DFT results

marcasite-type RuTe₂ (Pnnm, #58)
functional: r2SCAN
theoretical direct band gap: 1.26 eV

CaPdGa₂ (Cmcm, #63)
functional: r2SCAN
line resistivity at 8 nm linewidth and 300 K (square cross-section, r2SCAN): 31.6 μΩ cm